Computed values

Formula	Symmetry	Case	Theory	Calculated direct gap Eg,dir [eV]
BeZnSe2	P3m1	-	GW (G0W0 from PBE)	3.111
α-Ga4GeO8	-	sheared by +4.5% between the [010] and [001] axes	LDA	2.141